Simulation summary

When a near-interface C dangling bond with three Si back-bonds at SiO$_2$ on both polar faces of 4H-SiC, in model 3 (0.8 Å into the 4H-SiC from interface 2, the C face, (000-1), of 4H-SiC against SiO2, total charge +1, reaction: C-H + H in a bond of the channel → bare C + H2) is calculated with HSE06 + transition-state theory with a kT/h prefactor (remark: one path at one site in one model; the bonds that change differ from those named; this method missed its lab check), the log10 of the zero-point-corrected forward rate per second (at 125 °C) is -15.0, the log10 of the zero-point-corrected forward rate per second (at 400 °C) is -3.4, the log10 of the zero-point-corrected reverse rate per second (at 125 °C) is 10.8 and the log10 of the zero-point-corrected reverse rate per second (at 400 °C) is 11.9. When Sc-doped wurtzite ZnO with Sc on 8.33% of cation sites and charge-compensating vacancies on 4.17% of cation sites (stress-free, one Zn$_{42}$Sc$_4$O$_{48}$ SQS, most favourable unconstrained ferroelectric reversal path identified in a cell of 48 f.u.) is calculated with r2SCAN+rVV10, the volume per cation site (at the transition state) is 24.01 Å³, the c/a ratio (at the transition state) is 1.568 and the calculated band gap (at the transition state) is 1.5 eV. We ran G0W0@ωB97X-D3(BJ)//ωB97X-D3(BJ) on gaseous AlH(AsH3) (name: (arsine)hydridoaluminium) and found that its binding energy of occupied level 1 (counted from the highest, with levels of like energy grouped) is 7.5 eV. When the reaction Rh(Me-amd)(CO)2(g) → Rh(s) + CH3NC(CH3)NCH2(g) + 2 CO(g) + 1/2 H2(g) (Me-amd: N,N'-dimethylacetamidinate) is calculated with CCSD(T) with measured sublimation enthalpies, the reaction enthalpy at 298 K is 1.55 eV. We ran ωB97X-D3(BJ) on an intermediate of the gas-phase ligand exchange AlH(CH3)2 + Al(N(CH3)2)3 → Al(N(CH3)2)(CH3)2 + AlH(N(CH3)2)2 (on the singlet surface, new bonds made with the old ones still present) and found that its entropy at 298 K and 1 bar relative to the separated reactants is -183.4 J/(mol K), its Al-Al distance (additional bond between the two reactants) is 2.66 Å, its Al-Al Mayer bond order (additional bond between the two reactants) is 0.16 and its total Hirshfeld charge on the first reactant's atoms is -0.05 e. When N$_2$H$_4$ coadsorbed with acac on Mo(321) (acac preadsorbed at 1.8 nm⁻²) (1.67 nm² cell, acac: acetylacetonate) is calculated with rev-vdW-DF2 (remark: the layer has a lower arrangement that the search missed), the net Bader charge on the adsorbate is 0.04 e, the work function change on adsorption is -0.41 eV and the highest harmonic wavenumber of the adsorbate is 3378 cm-1. When a Ga atom (bonded to 4 O; 2.99 Å from the defect) at an O vacancy holding two H (charge +2; as one H on metal and a hydroxyl; the missing O was bonded to 2 In and 1 Ga; nearest metals Ga at 1.9 Å, In at 2.7 Å, Ga at 3.0 Å, Ga at 3.2 Å and In at 3.4 Å) in amorphous indium gallium oxide with an atomic In:Ga ratio of 1:2 is calculated with HSE06 on r2SCAN geometries (remark: such values missed their lab check; a learned potential made the glass), the quadrupole coupling C_Q of ⁷¹Ga is 24.5 MHz. When a C atom (in a molecule with no bond to the surface; bonded to H, 2 C and Ru; one of 10 alike) of intact adsorbed RuCp2 on amorphous Al$_2$O$_3$ with a surface OH density of 7.2 nm⁻² (θ = 0.90 nm⁻²) is calculated with r2SCAN ΔSCF on r2SCAN+rVV10 geometries (remark: its lab check passed, but had no case like this; one small patch, and a learned potential made the glass; the surface is metastable, as it has a lower form), the core-level C 1s binding energy (from the vacuum level of the adsorbate-free surface, calibrated to one measured line) is 289.42 eV. We ran r2SCAN+rVV10 on the band of the C-C stretch of CH3 bonded to C (mixed with the skeletal bend at SiH2 bonded to N and O; bend of OH bonded to Ga and In; the 4th highest in wavenumber of 4 such; one mode per cell) at the reacting site before the step O-SiH2(NHtBu)* + H2O → O-SiH2(OH)* + tBuNH2 (earlier: SiH2(NHtBu)2 binds at O-H and loses NHtBu as tBuNH2) on amorphous InGaZnO4 with 6.9 OH per nm² (1.2 nm² cell) (remark: not checked against measurements; one small patch, and a learned potential made the glass) and found that its infrared intensity (per cell, field normal to the surface) is 23 km/mol. When sp²-bonded a-BN with one extra Sb atom (charge state +1, E$_F$ at midgap, averaged over the lowest-energy site of each cell) is calculated with r2SCAN+rVV10 on r2SCAN geometries (remark: not checked against measurements; the glass is a bond-switching model; the guest binds to a flaw of the glass in some cells; the glass settled further in some cells), the solution energy (against bulk Sb) is 1.66 eV and the solution energy (against a free Sb atom) is -1.13 eV. We ran HISS + one-dimensional multiphonon theory with HSE06 coupling on the N$_\text{O}$–H$_\text{i}$ center in c-indium oxide (spin-polarized, total moment 1 μB at charge state +3 and 0 μB at charge state +2, not the lowest-energy structure but a metastable one at charge state +3) (remark: it has rearranged away from the named sites; one charge is never the lowest (negative U); the pair isn't bound at some charges; one vibration describes it poorly; other routes probably dominate; depends on where the coupling is taken; such values missed their lab check badly, and real capture can be far faster) and found that its direct multiphonon capture cross-section at 300 K (electron capture at charge +3) is 3e-17 cm². When SiH$_2$Cl$_2$* dissociation to SiH$_2$Cl* and Cl* on the Co/Si-terminated CoSi(100) surface at a preadsorbed PF$_3$ coverage of 4.3 nm⁻² (slab area 1.17 × 10⁻¹⁴ cm² per cell) is calculated with rev-vdW-DF2 (remark: the barrier may be too low, as DFT didn't follow the whole path), the Cl-Si distance in the transition state (breaking bond) is 2.95 Å, the magnitude of the transition state's imaginary frequency (rigid slab) is 53 cm-1, the net Bader charge on the adsorbate in the transition state is -0.41 e and the zero-point correction to the forward barrier is -0.03 eV. We ran LDA on r2SCAN+rVV10 geometries on an orthorhombic (Pca2_1) Hf$_{0.5}$Zr$_{0.5}$O$_2$(001) ferroelectric capacitor with Mo(110) electrodes at zero bias (8 cation planes thick, ordered alloy, bcc Mo strained to fit the film, abrupt single-domain model, polarization counted from cubic fluorite, with W in place of the metal of the electrode's first plane at its top interface, at the top electrode) (remark: the same calculation in r2SCAN+rVV10 missed its lab check; includes any change in the interface's bonding) and found that its change in the electron barrier on polarization switching (pointing away from the electrode minus toward it) is -0.45 eV. When the Sr$_\text{Hf}$–Ta$_\text{Hf}$ center in o-hafnium oxide (Pca2$_1$, No. 29) (charge -2, spin 1/2, about C1 symmetry, nucleus: Hf with 7 O at 2.04 to 2.26 Å, 3.46 Å from the atom with the most spin) is calculated with HSE (remark: hardly checked against measurements for such a metal; the electron may be partly the host's own; the isotropic part lacks core polarization), the principal ¹⁷⁷Hf hyperfine value (smallest in size) is 9.67 MHz, the principal ¹⁷⁷Hf hyperfine value (middle in size) is 10.4 MHz and the principal ¹⁷⁷Hf hyperfine value (largest in size) is 11.1 MHz. We ran rev-vdW-DF2 on Ru(EtCp) adsorbed on Ru(10-15) precovered with 11.8 O per nm² (slab area 1.35 × 10⁻¹⁴ cm² per cell) (remark: the search may have missed a lower arrangement of the layer) and found that its net Bader charge on the adsorbate is 1.15 e, its work function change on adsorption is -1.35 eV and its highest harmonic wavenumber of the adsorbate is 3152 cm-1. We ran r2SCAN+rVV10 on a wurtzite Ga$_{0.67}$Sc$_{0.33}$N(0001) capacitor with W-terminated WN(0001) electrodes under short-circuit boundary conditions (N = 8 cation planes, zigzag-chain ordering of the minority cation, WN (NiAs type) strained to the film, monodomain) (remark: not checked against measurements; an interface reacted) and found that its out-of-plane electric field in the film (negative if it opposes the polarization) is 0.2 MV/cm.